Calculated properties

MACE-MPA-0 (machine-learned potential) predicts that Cs2HgS2 in Pbam, orthorhombic (biaxial ε∥ = +1.2%, (010) plane) has a total energy per atom referenced to zero strain of 0.727 meV per atom and a direction-averaged in-plane stress σip (positive for tension) of 0.247 GPa.

PET-OMat-S (machine-learned potential) predicts that Cu2NiRu in Cm, monoclinic (biaxial ε∥ = -2%, (100) plane) has a total energy per atom referenced to zero strain of 11.64 meV per atom and a direction-averaged in-plane stress σip (positive for tension) of -7.958 GPa.

GFN1-xTB (tight binding) gives Ga3AlN4 in Pmc21 (-1.5% uniaxial strain along [100]) a total energy per atom referenced to zero strain of 1.295 meV per atom and a uniaxial stress (tension positive) of -2.167 GPa.

PBEsol gives La3O6Y in Pm, monoclinic (biaxial ε∥ = -1%, (001) plane) a total energy per atom referenced to zero strain of 1.254 meV per atom and a direction-averaged in-plane stress σip (positive for tension) of -1.196 GPa.

r2SCAN predicts that alpha-Ga2O3 (biaxial ε∥ = +2.4%, (0001) plane) has a total energy per atom referenced to zero strain of 17.00 meV per atom and a direction-averaged in-plane stress σip (positive for tension) of 11.30 GPa.

rev-vdW-DF2 predicts that GeSbScTe4 in R3m, rhombohedral (biaxial ε∥ = -0.8%, (0001) plane) has a total energy per atom referenced to zero strain of 0.929 meV per atom and a direction-averaged in-plane stress σip (positive for tension) of -0.581 GPa.

PBEsol gives ordered Ga0.5Al0.5N in P3m1, trigonal (biaxial ε∥ = -0.5%, (0001) plane) a total energy per atom referenced to zero strain of 0.761 meV per atom and a direction-averaged in-plane stress σip (positive for tension) of -2.250 GPa.

SevenNet-l3i5 (machine-learned potential) predicts that BaPbSn2O6 in P4/mmm (-3% uniaxial strain along [110]) has a total energy per atom referenced to zero strain of 8.895 meV per atom and a uniaxial stress (tension positive) of -6.653 GPa.

PET-MAD-S 1.6 (machine-learned potential) predicts that Hf2N6TiZr3 in Cm, monoclinic (biaxial ε∥ = +0.5%, (001) plane) has a total energy per atom referenced to zero strain of 0.784 meV per atom and a direction-averaged in-plane stress σip (positive for tension) of 2.166 GPa.

r2SCAN predicts that 14H-CSi in P3m1, trigonal (under uniaxial strain of +1.6% in the [1-100] direction) has a total energy per atom referenced to zero strain of 3.973 meV per atom and a uniaxial stress (tension positive) of 7.803 GPa.

PBE gives B20 NiSi in P213 (-1.5% uniaxial strain along [111]) a total energy per atom referenced to zero strain of 1.608 meV per atom and a uniaxial stress (tension positive) of -2.741 GPa.

MACE-MPA-0 (machine-learned potential) predicts that CHfNTi in P4/mmm, tetragonal (biaxial ε∥ = +1.5%, (001) plane) has a total energy per atom referenced to zero strain of 9.827 meV per atom and a direction-averaged in-plane stress σip (positive for tension) of 9.197 GPa.

r2SCAN gives Cd3S2Se in P-3m1 (+1.5% biaxial strain in the (10-10) plane) (remark: doubtful: it includes the strain energy of another functional's geometry) a total energy per atom referenced to zero strain of 0.118 meV per atom.

SevenNet-l3i5 (machine-learned potential) gives ordered Hf0.5Zr0.5Se2 in P2_1/m, monoclinic (under uniaxial strain of -2% in the [100] direction) a total energy per atom referenced to zero strain of 1.794 meV per atom and a uniaxial stress (tension positive) of -1.215 GPa.

PBEsol predicts that AlAs2In5P4 in Cm, monoclinic (biaxial ε∥ = +3%, (001) plane) has a total energy per atom referenced to zero strain of 18.33 meV per atom and a direction-averaged in-plane stress σip (positive for tension) of 3.707 GPa.

r2SCAN predicts that AgCl6InRb2 double perovskite (biaxial ε∥ = -1%, (001) plane) has a total energy per atom referenced to zero strain of 1.236 meV per atom and a direction-averaged in-plane stress σip (positive for tension) of -0.626 GPa.

PBE gives WCrGe2Si2 in Amm2 (+3% biaxial strain in the (001) plane) a total energy per atom referenced to zero strain of 28.76 meV per atom and a direction-averaged in-plane stress σip (positive for tension) of 10.62 GPa.

PBEsol predicts that wurtzite GaN (-1.5% [0001] uniaxial strain, lateral dimensions fixed) has a total energy per atom referenced to zero strain of 3.739 meV per atom.

rigid-ion Morse (force field) gives Mg4O7Zn3 in R-3m, rhombohedral (biaxial ε∥ = +1.2%, (0001) plane) a total energy per atom referenced to zero strain of 2.972 meV per atom and a direction-averaged in-plane stress σip (positive for tension) of 4.170 GPa.

WC predicts that tetragonal O3W in P4/nmm, tetragonal (biaxial ε∥ = +1.6%, (001) plane) has a total energy per atom referenced to zero strain of 10.22 meV per atom and a direction-averaged in-plane stress σip (positive for tension) of 7.369 GPa.

r2SCAN predicts that kyanite (Al2O5Si) (under uniaxial strain of +3% in the [001] direction) (remark: doubtful) has a total energy per atom referenced to zero strain of 7.735 meV per atom.

r2SCAN+D3(BJ) predicts that BGeLiO4 in I-4, tetragonal (biaxial ε∥ = -2.4%, (001) plane) has a total energy per atom referenced to zero strain of 4.921 meV per atom and a direction-averaged in-plane stress σip (positive for tension) of -3.338 GPa.

PET-OMAD-S (machine-learned potential) predicts that B2 AuCd (biaxial ε∥ = -0.5%, (110) plane) has a total energy per atom referenced to zero strain of 0.412 meV per atom and a direction-averaged in-plane stress σip (positive for tension) of -0.740 GPa.

MACE-MPA-0 (machine-learned potential) predicts that Ag3Cu2NiSn2 in Pmm2, orthorhombic (biaxial ε∥ = -1.5%, (001) plane) has a total energy per atom referenced to zero strain of 2.237 meV per atom and a direction-averaged in-plane stress σip (positive for tension) of -1.400 GPa.